Computed values

Crystal	Symmetry	System	Functional	Remark	Result
CH₂N* → CH₂* + N* on the Si-terminated NiSi₂(111) surface	-	-	harmonic transition-state theory on RPBE//rev-vdW-DF2	-	log10 of the forward rate constant in s⁻¹ at 200 °C -6.5; log10 of the forward rate constant in s⁻¹ at 300 °C -3.2; log10 of the forward rate constant in s⁻¹ at 400 °C -0.9; log10 of the reverse reaction rate per site in s⁻¹ at unit coverages and 300 °C 7.1
amorphous In-Ga-Zn oxide (In:Ga:Zn = 1:2:1)	-	O atom (neighbours Ga at 1.87 Å (which has 4 O), Ga at 2.03 Å (6 O), Zn at 2.11 Å (4 O), In at 2.28 Å (4 O); 4.24 Å from the defect) at an O vacancy holding one H (charge 0; as H on metal; the missing O was bonded to 1 In and 2 Ga; nearest metals Ga at 1.9 Å, In at 2.6 Å, Ga at 2.7 Å, In at 3.0 Å and In at 3.6 Å)	HSE06 on r²SCAN geometries	a learned potential made the glass; this form is never the stable one in HSE06	local s spin magnetization inside the PAW sphere 0.007 electrons; np↑ − np↓ within the atomic PAW sphere 0.063 electrons
one Zn atom on a free-standing octahedral (1T) SnS₂ monolayer missing one S atom from the upper face and a nearest S atom from the lower face	-	-	r²SCAN+rVV10	this method missed its lab check	−ΔE_ads at the most stable site, relative to the free atom 1.10 eV; saddle-point energy for permeation relative to the free atom -0.56 eV; most favourable site energy per Zn atom relative to bulk Zn 0.59 eV; energy relative to bulk Zn at the transition state for passing through 1.13 eV; ΔE_min (ref. adatom on pristine sheet) 0.08 eV; energy relative to an adatom on the pristine sheet at the transition state for passing through 0.61 eV
the gas-phase reaction Zn(iPr)Cl → ZnCl + iPr	-	-	a collision-limit estimate on ωB97M(2)//PBE0-D3(BJ)	not checked against measurements	upper bound on log10(k∞/s⁻¹) at 200 °C -11.6; upper bound on log10(k∞/s⁻¹) at 300 °C -6.3; upper bound on log10(k∞/s⁻¹) at 400 °C -2.6
alpha-quartz SiO₂	-	Sn atom occupying a Si lattice site, charge -1, spin 1/2, about C1 symmetry, nucleus: Si with 4 O at 1.57 to 1.63 Å, 3.37 Å from the atom with the most spin	PBEsol on HSE06 geometries	a lower, rearranged state exists; the isotropic part lacks core polarization	isotropic hyperfine constant a(²⁹Si) -19.7 MHz; silicon-29 dipolar hyperfine coupling constant (A∥ − A_iso)/2 -0.90 MHz
Au	Fm-3m	freestanding 3.06 nm thick membrane with (110) surface orientation, made, 21 atomic layers thick, [1-10] transport direction, T = 300 K	PBEsol on rescaled r²SCAN geometries	not checked against measurements	ballistic conductance per width G/W at -0.2 eV relative to the Fermi level 33.8 G₀/nm; ballistic conductance per width G/W at -0.1 eV relative to the Fermi level 34.8 G₀/nm; ballistic conductance per width G/W at +0.1 eV relative to the Fermi level 36.2 G₀/nm; ballistic conductance per width G/W at +0.2 eV relative to the Fermi level 35.9 G₀/nm
2H-WSe₂	-	interstitial C atom	r²SCAN+rVV10 with HSE06 band edges	a lower state may be missing; a charge may not be stable	(+/0) thermodynamic transition level above the valence band edge 0.00 eV; (+/0) thermodynamic transition level below the conduction band edge 1.50 eV
complex formation in water (C₄H₄O₄²⁻ + [In(H₂O)₆]³⁺ ⇌ [In(C₄H₄O₄)(H₂O)₅]⁺ + H₂O)	-	ligand, in any protonation state: succinate	PBE0-D3(BJ)/SMD//B3LYP-D4 with 12 explicit outer waters	the same calculation in ωB97M-V/SMD missed its lab check; the method's mean absolute error on like measurements is 2.2 log units	binding constant expressed as log10 K at 25 °C 10.1
hydroxylated monoclinic ZrO2(-111), with 4.5 bridging OH per nm²	-	reaction HfI4 → HfI3* + I*, 1.33 nm² cell	optB88-vdW//r²SCAN+rVV10	r2SCAN+rVV10 missed its lab check on barriers; includes a rearrangement of the surface	ΔE‡ (from the adsorbed state) 0.40 eV
Mo	Im-3m	freestanding 1.34 nm thick membrane with (110) surface orientation, made, 6 monolayers	PBEsol on rescaled r²SCAN geometries	this method missed its lab check on elements' work functions	work function Φ 4.67 eV
an isolated pair of neutral N and Br atoms	-	lowest electronic state found, classical scattering by the repulsive part of the potential, by centre-of-mass energy	scalar-relativistic PBE0	not checked against measurements	momentum-transfer cross section at 100 eV 2.52 Å²; momentum-transfer cross section at 300 eV 1.47 Å²; momentum-transfer cross section at 1000 eV 0.669 Å²; momentum-transfer cross section at 3000 eV 0.292 Å²
amorphous In-Zn mixed oxide with a molar In-to-Zn ratio of 1:1	-	O atom (bonded to 4 In; 2.75 Å from the defect) at interstitial H (charge -1; as H on metal; nearest metals In at 1.8 Å, Zn at 1.9 Å, In at 2.5 Å, In at 2.8 Å and Zn at 2.8 Å)	r²SCAN	not checked against measurements; a learned potential made the glass; usually not the lowest form at this charge; without the cell's charged background, about 0.2 eV higher per unit of positive charge; with the core hole its sign may differ	ΔEB(O 1s, initial state) with respect to the pristine-film O average -0.44 eV; O 1s BE shift (initial state only, same atom, defective minus pristine) -0.28 eV
amorphous Ga-Zn mixed oxide with a molar Ga-to-Zn ratio of 5:1	-	O atom (bonded to 1 Ga and 2 Zn; to 2 Ga and 2 Zn without the defect; 2.58 Å from the defect) at an O vacancy holding one H (charge +1; as H on metal; the missing O was bonded to 2 Ga and 2 Zn; nearest metals Ga at 1.9 Å, Zn at 2.0 Å, Zn at 2.3 Å, Ga at 2.4 Å and Ga at 3.2 Å)	r²SCAN	such values missed their lab check; a learned potential made the glass	¹⁷O quadrupolar coupling constant C_Q 5.32 MHz; asymmetry parameter η of the electric field gradient tensor 0.55
Si0.5Ge0.5(100)-(2×1), with one Cl on each dimer atom versus amorphous SiO2 with 4.1 OH per nm²	-	initial uptake of Ge2H6 with no inhibitor, precursor gas at 10 Pa	transition-state theory on HSE06-D3(BJ)//r²SCAN+rVV10 (no better than guessing on published processes)	r2SCAN+rVV10 missed its lab check on sticking probabilities; first steps on ideal surfaces, not a film's selectivity; one patch of a glass that a learned potential made; the limits are for a further step that takes 1 s or no time; the slab has a lower form; this approach missed its lab check on selectivity; uptake on Cl-terminated SiGe may be too low	lower limit of [log10 R_uptake(Cl-terminated SiGe) − log10 R_uptake(SiO₂)] at 400 °C -4.1; lower limit of [log10 R_uptake(Cl-terminated SiGe) − log10 R_uptake(SiO₂)] at 500 °C -5.3; lower limit of [log10 R_uptake(Cl-terminated SiGe) − log10 R_uptake(SiO₂)] at 600 °C -6.2; upper bound of the log10 uptake rate on chlorine-terminated SiGe relative to SiO₂ at 400 °C 1.2; upper bound of the log10 uptake rate on chlorine-terminated SiGe relative to SiO₂ at 500 °C 1.1; upper bound of the log10 uptake rate on chlorine-terminated SiGe relative to SiO₂ at 600 °C 1.0
the reaction CH3NC(CH3)O* + O* → CH3C(O)NCH2* + OH* on Rh(111)	-	-	RPBE//rev-vdW-DF2	-	reaction barrier referenced to the separately adsorbed reactants 1.68 eV
[Fe(H₂O)₆]³⁺(aq) + C₆H₄N₃⁻(aq) ⇌ [Fe(C₆H₅N₃)(OH)(H₂O)₄]²⁺(aq) + H₂O	-	ligand, in any protonation state: benzotriazole	r²SCAN-D4/SMD//B3LYP-D4 with no outer waters	the same calculation in ωB97M-V/SMD missed its lab check; the method's mean absolute error on like measurements is 8.8 log units	binding constant expressed as log10 K at 25 °C 21.5
otherwise H-saturated Ge(110)	-	reaction GeCl4(g) → GeCl3* + Cl* (dissociative adsorption) at two bonded surface atoms (bare Ge and bare Ge), 1.36 nm² simulation cell	r²SCAN+rVV10	not checked against measurements	binding energy before reaction (negative if bound) -0.39 eV; energy of reaction, from isolated reactants to product -2.25 eV
non-crystalline InGaZnO₄	-	In atom (bonded to 6 O; 4.00 Å from the defect) at an O vacancy holding one H (charge -1; as H on metal; the missing O was bonded to 2 Ga and 1 Zn; nearest metals Ga at 1.6 Å, Zn at 1.6 Å, Ga at 1.9 Å, Zn at 3.6 Å and Ga at 3.8 Å)	LAK on r²SCAN geometries	such values missed their lab check, which had only other elements; a learned potential made the glass; metals trap two of the electrons, and in HSE06 such forms are almost never as stable as charge +1; includes a lasting rearrangement of the glass	C_Q (e²qQ/h) of ¹¹⁵In 151 MHz
single Cu adatom on fcc Co(100)	-	-	r²SCAN+rVV10	this method missed its lab check on metal adatoms	adatom adsorption energy E_ads (gas-phase atom as zero, negative if bound) -3.336 eV
clean W(110)	-	reaction HfCp(NMe2)3 → C11H22HfN3* + H* (by C-H scission; HfCp(NMe2)3 = (cyclopentadienyl)tris(dimethylamido)hafnium) at a full inhibitor layer of benzaldehyde (bound by benzaldehyde → C7H5O* + ½ H2; 2.0 per nm²), less one molecule per cell,, A = 1.48 nm², P = 10 Pa	transition-state theory on r²SCAN+rVV10	not checked against measurements; an unconfirmed saddle; with estimated vibrations	log10(r_net / s⁻¹) per site at 150 °C, competing reactions neglected 4.1; log10(r_net / s⁻¹) per site at 250 °C, competing reactions neglected 4.1; log10(r_net / s⁻¹) per site at 350 °C, competing reactions neglected 4.0
F + Bi system (two neutral atoms in free space)	-	lowest electronic state identified	scalar-relativistic r²SCAN	-	ε_HOMO(R = 1.2 Å) -4.46 eV; ε_HOMO(R = 1.3 Å) -4.43 eV; ε_HOMO(R = 1.4 Å) -4.50 eV; ε_HOMO(R = 1.5 Å) -4.62 eV; ε_HOMO(R = 1.6 Å) -4.78 eV; ε_HOMO(R = 1.8 Å) -5.12 eV
clean Cu(111)	-	reaction AlMe2(OiPr) → C5H12AlO* + H* (by C-H scission; AlMe2(OiPr) = isopropoxodimethylaluminium), 0.88 nm² periodic slab model	rev-vdW-DF2//r²SCAN+rVV10	r2SCAN+rVV10 missed its lab check on barriers	ΔE‡ (from the adsorbed state) 0.79 eV; transition-state energy relative to the separated reactants -0.35 eV
amorphous In-Ga-Zn oxide (In:Ga:Zn = 2:1:3)	-	O atom (neighbours Zn at 1.99 Å (which has 4 O), In at 2.17 Å (5 O), In at 2.17 Å (6 O), In at 2.22 Å (4 O); 2.69 Å from the defect) at an O vacancy holding one H (charge 0; as H on metal; the missing O was bonded to 3 In and 1 Zn; nearest metals In at 2.0 Å, In at 2.1 Å, Zn at 2.4 Å, Zn at 3.2 Å and Zn at 3.2 Å)	r²SCAN	not checked against measurements; a learned potential made the glass; it may ionize in a larger cell; this form is never the stable one in HSE06	oxygen-17 isotropic hyperfine coupling (HFC) -92.0 MHz; smallest-magnitude ¹⁷O A-tensor principal component -81.0 MHz; intermediate-magnitude principal value of the ¹⁷O hyperfine tensor -81.0 MHz; principal value of A(¹⁷O) with the largest magnitude -114 MHz
glassy Hf₂Si₂O₅N₂	-	reaction Hf-O + HF → Hf-F + H-O of one molecule with one Hf-O bond, local environment of one bond selected as typical: 2.23 Å long, 3 O and 2 N on the attacked Hf, 1 Si and 2 Hf on the outgoing O, whose other bonds lie at 117° and 129° to it	r²SCAN+rVV10	a learned potential made the glass; the molecule falls apart with no barrier	computed HOMO–LUMO gap of the product cell at Γ 3.12 eV